We ran r²SCAN on TiScSbO$_6$ [P-31c] and found that its energy above the hull (EAH) is 58 meV/atom, its energy of cohesion is 5.90 eV atom⁻¹, its density is 5.02 g/cc and its formation energy E$_f$ calculated with spin–orbit coupling (SOC) is -2.750 eV atom⁻¹.
Experimentally, Ca2GeS4 (orthorhombic, Pnma) has a density of 2.66 g/cm³ (calculated from X-ray cell). When Ca$_2$GeS$_4$ [Ama2] is calculated with r²SCAN, the energy above the hull (EAH) is 40 meV/atom, the energy of cohesion is 4.41 eV atom⁻¹ and the density is 2.87 g/cc.